Calculated properties

Within DFT-r2SCAN, Sc2ZnGa5 (space group Pbam, No. 55) is found to have a states at the Fermi level per eV per atom of its element (Sc 3d) of 0.55, a states at the Fermi level per eV per atom of its element (Zn 3d) of 0.011, a states at the Fermi level per eV per atom of its element (Ga 4s) of 0.047 and a states at the Fermi level per eV per atom of its element (Ga 4p) of 0.19.

Y2ZnGa3 (space group Fmmm, No. 69) was studied in DFT-r2SCAN, where its states at the Fermi level per eV per atom of its element (Y 4d) equals 0.93, its states at the Fermi level per eV per atom of its element (Zn 3d) equals 0.017, its states at the Fermi level per eV per atom of its element (Ga 4s) equals 0.011 and its states at the Fermi level per eV per atom of its element (Ga 4p) equals 0.26.

Within DFT-r2SCAN, Nb7Ir6 (space group R-3m, No. 166) is found to have a states at the Fermi level per eV per atom of its element (Nb 4d) of 0.91 and a states at the Fermi level per eV per atom of its element (Ir 5d) of 0.48.

Sc4AsO2 (space group Cccm, No. 66) was studied in DFT-r2SCAN, where its states at the Fermi level per eV per atom of its element (Sc 3d) equals 0.63, its states at the Fermi level per eV per atom of its element (As 4s) equals 0.005, its states at the Fermi level per eV per atom of its element (As 4p) equals 0.096 and its states at the Fermi level per eV per atom of its element (O 2p) equals 0.064.

Within DFT-r2SCAN, MgCo5Al4 (space group P4/mmm, No. 123) is found to have a states at the Fermi level per eV per atom of its element (Co 3d) of 0.32 and a states at the Fermi level per eV per atom of its element (Al 3p) of 0.086.

Within DFT-r2SCAN, Mo2Rh5Pt5 (space group C2/m, No. 12) is found to have a states at the Fermi level per eV per atom of its element (Mo 4d) of 0.59, a states at the Fermi level per eV per atom of its element (Rh 4d) of 0.83 and a states at the Fermi level per eV per atom of its element (Pt 5d) of 0.57.

Th2RuSe (space group R-3m, No. 166) was studied in r2SCAN+rVV10, where its states at the Fermi level per eV per atom of its element (Th 6d) equals 0.33, its states at the Fermi level per eV per atom of its element (Th 5f) equals 0.084, its states at the Fermi level per eV per atom of its element (Ru 4d) equals 0.059 and its states at the Fermi level per eV per atom of its element (Se 4p) equals 0.026.

A15 Mo3Ga was studied in DFT-r2SCAN, where its states at the Fermi level per eV per atom of its element (Mo 4d) equals 0.51, its states at the Fermi level per eV per atom of its element (Ga 4s) equals 0.012 and its states at the Fermi level per eV per atom of its element (Ga 4p) equals 0.15.

Sc3PtO (space group Cmcm, No. 63) was studied in DFT-r2SCAN, where its states at the Fermi level per eV per atom of its element (Sc 3d) equals 0.96, its states at the Fermi level per eV per atom of its element (Pt 5d) equals 0.17 and its states at the Fermi level per eV per atom of its element (O 2p) equals 0.024.

D019 MoCo3 (space group P63/mmc, No. 194) was studied in DFT-r2SCAN, where its states at the Fermi level per eV per atom of its element (Mo 4d) equals 0.43 and its states at the Fermi level per eV per atom of its element (Co 3d) equals 0.70.

Within DFT-r2SCAN, La2Ni5Cu5 (space group Pmmm, No. 47) is found to have a states at the Fermi level per eV per atom of its element (La 5d) of 0.52, a states at the Fermi level per eV per atom of its element (La 4f) of 0.051, a states at the Fermi level per eV per atom of its element (Ni 3d) of 0.58 and a states at the Fermi level per eV per atom of its element (Cu 3d) of 0.096.

Within DFT-r2SCAN, LaZrSn (space group I4/mmm) is found to have a states at the Fermi level per eV per atom of its element (La 5d) of 0.46, a states at the Fermi level per eV per atom of its element (La 4f) of 0.039, a states at the Fermi level per eV per atom of its element (Zr 4d) of 0.69, a states at the Fermi level per eV per atom of its element (Sn 5s) of 0.004 and a states at the Fermi level per eV per atom of its element (Sn 5p) of 0.094.

orthorhombic LaMnO3 was studied in r2SCAN+U, where its states at the Fermi level per eV per atom of its element (La 5d) equals 0.007, its states at the Fermi level per eV per atom of its element (La 4f) equals 0.005, its states at the Fermi level per eV per atom of its element (Mn 3d) equals 0.23 and its states at the Fermi level per eV per atom of its element (O 2p) equals 0.065.

Zr2IrGe2 (space group C2/m, No. 12) was studied in DFT-r2SCAN, where its states at the Fermi level per eV per atom of its element (Zr 4d) equals 0.79, its states at the Fermi level per eV per atom of its element (Ir 5d) equals 0.47, its states at the Fermi level per eV per atom of its element (Ge 4s) equals 0.014 and its states at the Fermi level per eV per atom of its element (Ge 4p) equals 0.16.

Sr2AlSn3 (space group Cm) was studied in DFT-r2SCAN, where its states at the Fermi level per eV per atom of its element (Sr 4d) equals 0.43, its states at the Fermi level per eV per atom of its element (Al 3p) equals 0.31, its states at the Fermi level per eV per atom of its element (Sn 5s) equals 0.068 and its states at the Fermi level per eV per atom of its element (Sn 5p) equals 0.31.

Ta2V4In3C3 (space group C2/c, No. 15) was studied in DFT-r2SCAN, where its states at the Fermi level per eV per atom of its element (Ta 5d) equals 0.45, its states at the Fermi level per eV per atom of its element (V 3d) equals 1.12, its states at the Fermi level per eV per atom of its element (In 5s) equals 0.010, its states at the Fermi level per eV per atom of its element (In 5p) equals 0.14 and its states at the Fermi level per eV per atom of its element (C 2p) equals 0.054.